| Formula | Symmetry | Case | Theory | Remark | Result |
|---|---|---|---|---|---|
| vanadium nitride | Fm-3m | under [111] uniaxial tensile stress | r2SCAN | in r2SCAN the structure is unstable, or nearly so, even before it's strained | strain energy (at 30% tensile strain) 655.3 meV/atom; strain energy (at 32.5% tensile strain) 760.4 meV/atom; strain energy (at 35% tensile strain) 871.3 meV/atom; strain energy (at 37.5% tensile strain) 987.5 meV/atom; strain energy (at 40% tensile strain) 1108.4 meV/atom; strain energy (at 42.5% tensile strain) 1232.8 meV/atom |
| GaSb | F-43m | in uniaxial strain normal to (100), lateral lattice held | r2SCAN | - | strain energy (at 18% tensile strain) 205.9 meV/atom; strain energy (at 21% tensile strain) 269.4 meV/atom; strain energy (at 24% tensile strain) 337.5 meV/atom; strain energy (at 27% tensile strain) 408.6 meV/atom; strain energy (at 30% tensile strain) 481.7 meV/atom; strain energy (at 33% tensile strain) 555.9 meV/atom |
| palladium monosilicide | Pnma | MnP-type phase, lattice parameters b < a < c, shear deformation in the (001)[010] system with relaxation of the other stresses | r2SCAN | - | strain energy (at 1.4% shear strain) 0.8 meV/atom; strain energy (at 3.5% shear strain) 4.8 meV/atom; strain energy (at 7% shear strain) 18.9 meV/atom; strain energy (at 10.5% shear strain) 40.2 meV/atom |
| CoSi2 | Fm-3m | fluorite-type structure, in shear on (110) along [001], other stresses relaxed | r2SCAN | - | strain energy (at 1.4% shear strain) 0.8 meV/atom; strain energy (at 3.5% shear strain) 4.8 meV/atom; strain energy (at 7% shear strain) 18.7 meV/atom; strain energy (at 10.5% shear strain) 39.4 meV/atom |
| barium fluoride | Fm-3m | fluorite structure, uniaxial tension along [100], all other stress components relaxed | r2SCAN | past the first instability in r2SCAN | strain energy (at 17.5% tensile strain) 125.3 meV/atom; strain energy (at 20% tensile strain) 164.5 meV/atom; strain energy (at 22.5% tensile strain) 209.0 meV/atom; strain energy (at 25% tensile strain) 258.9 meV/atom; strain energy (at 27.5% tensile strain) 313.8 meV/atom; strain energy (at 30% tensile strain) 373.7 meV/atom |
| indium phosphide | F-43m | ordered Be-for-In substitution (1 per 8 In sites), cell formula In7BeP8, SG F-43m, charge 0, shear plane (111), shear direction [11-2], other σ_ij = 0 | r2SCAN | - | strain energy (at 1.4% shear strain) 0.3 meV/atom; strain energy (at 3.5% shear strain) 2.1 meV/atom; strain energy (at 7% shear strain) 8.2 meV/atom; strain energy (at 10.5% shear strain) 18.1 meV/atom; strain energy (at 14% shear strain) 31.6 meV/atom; strain energy (at 17.5% shear strain) 48.1 meV/atom |
| platinum silicide | Pnma | MnP-type, b < a < c, uniaxial tension along [100], all other stress components relaxed | r2SCAN | in r2SCAN the structure is unstable, or nearly so, even before it's strained | strain energy (at 12.5% tensile strain) 79.1 meV/atom; strain energy (at 13.8% tensile strain) 89.8 meV/atom; strain energy (at 15% tensile strain) 100.0 meV/atom |
| AuSn | P63/mmc | NiAs-type structure, in shear on (0001) along [2-1-10], other stresses relaxed | r2SCAN | past the first instability in r2SCAN | strain energy (at 17.5% shear strain) 52.0 meV/atom; strain energy (at 21% shear strain) 70.9 meV/atom; strain energy (at 22.4% shear strain) 78.7 meV/atom; strain energy (at 24.5% shear strain) 90.8 meV/atom; strain energy (at 28% shear strain) 112.6 meV/atom |
| beryllium selenide | F-43m | under [100] uniaxial tensile stress | r2SCAN | - | strain energy (at 1% tensile strain) 0.6 meV/atom; strain energy (at 2.5% tensile strain) 3.6 meV/atom; strain energy (at 5% tensile strain) 14.3 meV/atom; strain energy (at 7.5% tensile strain) 32.3 meV/atom; strain energy (at 10% tensile strain) 57.4 meV/atom; strain energy (at 12.5% tensile strain) 89.5 meV/atom |
| CoAl | Pm-3m | in uniaxial strain normal to (100), lateral lattice held | r2SCAN | run without spin, though a magnetic state lies lower at the highest stress | strain energy (at 18% tensile strain) 234.4 meV/atom; strain energy (at 21% tensile strain) 299.7 meV/atom; strain energy (at 24% tensile strain) 368.6 meV/atom; strain energy (at 27% tensile strain) 440.1 meV/atom |
| platinum dialuminide | Fm-3m | fluorite, sheared on the (110) plane in the [1-10] direction, all other stresses relaxed to zero | r2SCAN | past the first instability in r2SCAN | strain energy (at 35% shear strain) 243.8 meV/atom; strain energy (at 38.5% shear strain) 305.1 meV/atom; strain energy (at 42% shear strain) 379.3 meV/atom; strain energy (at 42.9% shear strain) 404.9 meV/atom |
| gallium oxide | R-3c | α-Al2O3 structure type, shear plane (0001), shear direction [1-100], other σ_ij = 0 | r2SCAN | - | strain energy (at 15.8% shear strain) 52.1 meV/atom; strain energy (at 17.5% shear strain) 61.8 meV/atom; strain energy (at 21% shear strain) 81.1 meV/atom; strain energy (at 24.5% shear strain) 100.4 meV/atom; strain energy (at 28% shear strain) 119.4 meV/atom |
| nickel | Fm-3m | under [211] uniaxial tensile stress | PBEsol | past the first instability in PBEsol | strain energy (at 10% tensile strain) 75.4 meV/atom; strain energy (at 12.5% tensile strain) 109.7 meV/atom; strain energy (at 15% tensile strain) 146.9 meV/atom; strain energy (at 17.5% tensile strain) 185.5 meV/atom; strain energy (at 20% tensile strain) 224.4 meV/atom; strain energy (at 22.5% tensile strain) 262.3 meV/atom |
| CuPd | Pm-3m | under [100] uniaxial tensile stress | r2SCAN | past the first instability in r2SCAN | strain energy (at 3.1% tensile strain) 1.9 meV/atom; strain energy (at 3.8% tensile strain) 2.6 meV/atom; strain energy (at 4.4% tensile strain) 3.4 meV/atom; strain energy (at 5% tensile strain) 4.2 meV/atom; strain energy (at 5.6% tensile strain) 5.1 meV/atom; strain energy (at 6.2% tensile strain) 5.9 meV/atom |
| tungsten | Im-3m | ordered Os-for-W substitution (1 per 16 W sites), uncharged W15Os ordered cell, symmetry Pm-3m, pulled along [100] under uniaxial stress | r2SCAN | - | strain energy (at 1% tensile strain) 2.0 meV/atom; strain energy (at 2.5% tensile strain) 11.9 meV/atom; strain energy (at 5% tensile strain) 44.6 meV/atom; strain energy (at 7.5% tensile strain) 93.6 meV/atom; strain energy (at 10% tensile strain) 153.4 meV/atom; strain energy (at 12.5% tensile strain) 217.9 meV/atom |
| ruthenium | Fm-3m | uniaxial deformation normal to the (111) planes, Poisson effect suppressed | r2SCAN | run without spin, though a magnetic state lies lower at the highest stress; past the first instability in r2SCAN | strain energy (at 6% tensile strain) 86.8 meV/atom; strain energy (at 9% tensile strain) 180.5 meV/atom; strain energy (at 12% tensile strain) 295.7 meV/atom; strain energy (at 15% tensile strain) 424.5 meV/atom; strain energy (at 18% tensile strain) 560.5 meV/atom; strain energy (at 21% tensile strain) 698.5 meV/atom |